Calculations on SeCl(NiPr2)⁻(g, loosely bound complex) → Se(NiPr2)(g) + Cl⁻(g) with ωB97M-V//ωB97X-D3(BJ) (remark: not checked against measurements) yield a fragmentation energy at 0 K of 0.74 eV.

Calculations on an S vacancy with added N near the interface of amorphous Al2O3 on monolayer MoS2 (1.5 Å into the monolayer MoS2 from interface 1) with HISS (remark: one site in one model; the same calculation in HSE06 missed its lab check) yield an E_t − E_V (+1/0, ML MoS2) of 0.08 eV and an E_t − E_V (0/-1, ML MoS2) of 0.86 eV.

Calculations on the splitting of adsorbed SiFI3 into adsorbed SiFI2 and one iodine adatom on the silicon-terminated (210) face of HfSi (axis lengths b < c < a) with harmonic transition-state theory on r2SCAN+rVV10//rev-vdW-DF2 (remark: the same calculation in rev-vdW-DF2 missed its lab check on barriers; an adsorbate has partly split; it probably has a faster way to split; no saddle, as the path falls straight to the products) yield a log10 k_fwd (s⁻¹) at 200 °C of 11.4, a log10 k_fwd (s⁻¹) at 300 °C of 11.5 and a log10 k_fwd (s⁻¹) at 400 °C of 11.6.

Calculations on Al(CH3)2Cl adsorbed on the Rh (100) facet with RPBE//rev-vdW-DF2 (remark: the same calculation in rev-vdW-DF2 missed its lab check on binding energies; some starts fell apart, so it may be short-lived) yield a harmonic Gibbs free energy of adsorption at 10 Pa and 200 °C of 0.57 eV, a harmonic Gibbs free energy of adsorption at 10 Pa and 300 °C of 0.85 eV and a harmonic Gibbs free energy of adsorption at 10 Pa and 400 °C of 1.13 eV.

Calculations on Pd in place of one Ta atom 1.2 Å below the Si-terminated TaSi2(10-12) surface with rev-vdW-DF2 yield a height of Pd relative to the top atomic plane of the clean surface of -1.42 Å, an off-centre displacement of the palladium atom of 0.23 Å, a Pd–Si nearest-neighbour distance of 2.47 Å, a Pd–Ta nearest-neighbour distance of 3.04 Å, a Bader charge on Pd of -0.67 e and a largest atomic displacement in the host lattice of 0.53 Å.

Calculations on the protolytic elimination of HCl from Hf(NH2)2Cl2 + NH3 to form Hf(NH2)3Cl in the gas phase with ωB97X-D3(BJ) yield a length of the new hafnium–nitrogen bond in the first reaction product of 2.03 Å, a Mayer bond order of the new Hf-N bond in the first product of 1.14, a q_Hirshfeld(Hf) in product 1 of 0.75 e, a r(H–Cl) for the bond formed in the second product of 1.28 Å and a Mayer bond index for the H-Cl bond formed in the second product of 0.99.

With r2SCAN with a full core hole, we obtain for an O atom (neighbours Ga at 1.88 Å (which has 4 O), Ga at 1.92 Å (4 O), Ga at 1.98 Å (4 O); 1.92 Å from the defect) at an O vacancy (charge +2; the missing O was bonded to 2 Ga and 2 Zn; nearest metals Ga at 1.8 Å, Ga at 2.4 Å, Zn at 2.5 Å, Zn at 2.8 Å and Zn at 2.8 Å) in amorphous Ga-Zn-O with Ga:Zn = 1:1 (1 eV broadening, energy scale calibrated to ZnO's measured peak) (remark: not checked against measurements; a learned potential made the glass; includes a lasting rearrangement of the glass) an O K-edge absorption cross section at the 1st of 3 peaks of 1.21 Mb, a X-ray absorption cross-section σ at the 2nd of 3 O K-edge peaks of 1.11 Mb and an O K-edge absorption cross section at the 3rd of 3 peaks of 0.66 Mb.

With ωB97M-V//r2SCAN+rVV10, we obtain for the reaction Zr* + 4 F* + 2 NMe3(g) → ZrF4(NMe3)2(g) at the added Zr atom (originally bonded to 6 F) on β-ZrF4(100) carrying one extra ZrF4 formula unit (1.54 nm² cell) (remark: not checked against measurements) an overall energy of reaction per atom etched of -0.16 eV.

Calculations on a fluorine–aluminum defect pair (F_i–Al_Ga) in ZnGaInO4 (space group P2/m) (with its cations ordered, net spin 3 μB at charge +2 and 2 μB at charge +1) with HISS (remark: the same atoms are lower as another defect; such barriers missed their lab check, and real ones can be far lower) yield a classical hole capture barrier at charge +1 from the configuration coordinate diagram of 0.13 eV.

Calculations on one impact of a neutral 25 eV Ne atom on reconstructed bare β-Si3N4(0001) (incident along the normal, aimed at a point 0.1 Å from the highest Si atom, on a line that passes 0.10 Å from Si 0.6 Å below the top and 1.66 Å from N at the top, slab at 0 K) with r2SCAN molecular dynamics (remark: one trajectory, not a mean) yield a max. Ne depth relative to the highest host atom (positive below, negative above) of -0.34 Å, a r_min(projectile–N) over the trajectory of 1.85 Å, a r_min(projectile–Si) over the trajectory of 1.13 Å, a maximum recoil energy E_r,max of Si slab atoms of 11.04 eV and a maximum recoil energy E_r,max of N slab atoms of 5.24 eV.

Calculations on a Ga atom (bonded to 5 O; 3.19 Å from the defect) at an O vacancy with one H 2.4 Å away (charge -1; as H on metal; the missing O was bonded to 3 Ga; the metals nearest to the vacant site are Ga at 1.5 Å, Ga at 1.7 Å, Ga at 2.1 Å, Ga at 3.1 Å and Zn at 3.4 Å) in amorphous Ga-Zn-O with Ga:Zn = 5:1 with DFT-r2SCAN (remark: not checked against measurements; a learned potential made the glass; metals trap two of the electrons; without the cell's charged background, about 0.2 eV higher per unit of positive charge; with the core hole its sign may differ) yield an initial-state chemical shift of the Ga 1s binding energy from its mean in the defect-free film of 0.11 eV and a defect-induced initial-state shift in the Ga 1s binding energy of the same atom of 0.03 eV.

Calculations on a C atom (bonded to 2 C and 2 Co) of intact adsorbed dicobalt hexacarbonyl tert-butylacetylene on OH-terminated m-ZrO2(-111) (4.5 bridging OH nm⁻²) (coverage 0.75 per nm²) with r2SCAN ΔSCF on r2SCAN+rVV10 geometries (remark: not checked against measurements; at best metastable, as a reacted form is lower) yield an initial-state part of the C 1s shift (relative to C bonded to 2 C and 2 Co in gaseous CCTBA) of 0.17 eV.

Calculations on a C atom (in C3H9Si; bonded to 3 H and Si; C-Si 1.90 Å) of reacted SiMe3Cl (split into C3H9Si (on O) and Cl (on Hf)) on bare amorphous HfO2 substrate (coverage 0.84 per nm²) with PBEsol ΔSCF on r2SCAN+rVV10 geometries (remark: not checked against measurements; one small patch, and a learned potential made the glass; other products may be lower) yield a core-level shift (CLS) of C 1s relative to the C atom with 3 H and one Si as nearest neighbors in the free Me3SiCl molecule of -0.64 eV.

Calculations on substitutional tungsten on the silicon site (W_Si) in beta-SiC (3C polytype, charge +1, spin 1/2, about D2d symmetry, nucleus: Si with 4 C at 1.87 to 1.90 Å, 3.13 Å from the atom with the most spin, mean of 8 alike) with PBEsol on HSE06 geometries (remark: not a gapped ground state in this method) yield a net unpaired spin inside the atomic Voronoi polyhedron of 0.017 electrons.

With DFT-PBEsol, we obtain for silver at a substitutional site (Ag_Co) in Co (space group Fm-3m) (remark: the same calculation in RPBE missed its lab check) a relaxation volume of 6.2 Å^3, a formation energy sensitivity to equibiaxial tensile strain in the (111) plane, ∂E_form/∂ε of -135 meV/% and a slope of defect formation energy vs. axial tensile strain, uniaxial stress in the [100] direction of -25 meV/%.

With r2SCAN with semicore states, we obtain for an O atom (bonded to 4 Zn at 1.93 to 2.03 Å) in amorphous Ga-Zn-O with Ga:Zn = 1:2 (defect-free, quenched sample 5) (remark: such values missed their lab check; a learned potential made the glass) a ¹⁷O quadrupole coupling constant (C_Q) of 1.77 MHz.